crystal & case & theory & remark & lowest eigenvalue of the saddle-point elastic dipole tensor relative to the orientation-averaged ground state (positive for lattice expansion) [eV] & middle principal value of the elastic dipole difference between the transition state and the orientational average of the ground state, positive for expansion [eV] & largest principal value of the saddle-point elastic dipole tensor relative to the orientationally averaged ground-state dipole tensor (positive for lattice expansion) [eV] \\
\hline
zinc blende BN & diffusion of B-site La via B vacancies, path: the lowest for long-range travel, charge -3 & HSE06 & not checked against measurements & -20.0 & 1.9 & 20.0 \\